Computed values

1. W/o-Hf₀.₅Zr₀.₅O₂/W stack in short circuit ((001)-oriented Pca2_1 film, (110)-oriented metal), 8 cation planes thick, ordered alloy, bcc W strained to fit the film, abrupt single-domain model, polarization counted from cubic fluorite, with 1/2 O removed for each outermost cation at its top interface, polarized toward the top interface: RPBE on r2SCAN+rVV10 geometries (remark: not checked against measurements) Ez in the film (+z along the out-of-plane polarization) -1.7 MV/cm